First-principles data

According to derived from G0W0 from r2SCAN, CrVO4-type InO4P has a calculated band gap by G0W0 of 5.64 eV. Experiment gives InO4P (Cmcm) a band gap of 4.5 eV (orthorhombic).
According to derived from G0W0 from r2SCAN, SeSn2Te (space group R3m) has a calculated band gap by G0W0 of 0.15 eV.
According to derived from G0W0 from r2SCAN, NaLi2LaAs2 (space group P-3m1) has a calculated band gap by G0W0 of 1.11 eV.
According to derived from G0W0 from r2SCAN, LaLi3Sb2 (space group P-3m1) has a calculated band gap by G0W0 of 0.40 eV.